First-principles data

| formula | system | method | remark | number of the slab's bonds left broken |
|---|---|---|---|---|
| bare TiN(100) slab | one impact of a neutral 25 eV Ar atom, incident along the normal, on a line that passes 0.63 Å from N at the top and 1.49 Å from Ti 0.2 Å below the top, slab at 0 K | r²SCAN molecular dynamics | not checked against measurements; one trajectory, not a mean | 0.00 |
| bare MgO(100) slab | one impact of a neutral 25 eV Ar atom, incident along the normal, on a line that passes 1.09 Å from O at the top and 1.11 Å from Mg at the top, slab at 0 K | r²SCAN molecular dynamics | not checked against measurements; one trajectory, not a mean | 0.00 |
| W(110) without adsorbates | one impact of a neutral 5 eV F atom, incident along the normal, on a line that passes 0.87 Å from W at the top and 0.84 Å from W 2.1 Å below the top, slab at 0 K | r²SCAN molecular dynamics | not checked against measurements; one trajectory, not a mean | 0.00 |
| free-standing single-layer hexagonal BN | one impact of a neutral 5 eV Cl atom, incident along the normal, on a line that passes 0.71 Å from B at the top and 0.73 Å from N at the top, slab at 0 K | r²SCAN molecular dynamics | not checked against measurements; an atom too slow to escape was removed all the same; one trajectory, not a mean | 0.00 |